Simulation summary

pyrochlore Y2Ru2O7, at 600 K / r2SCAN / lattice thermal conductivity 3.4 W/(m K) / isotopically pure lattice thermal conductivity 3.4 W/(m K) / lattice thermal conductivity in 100 nm grains 2.4 W/(m K) / lattice thermal diffusivity 1.0 mm²/s / isochoric heat capacity 3.25 MJ/(m³ K) / heat capacity weighted anharmonic linewidth percent of frequency 5.9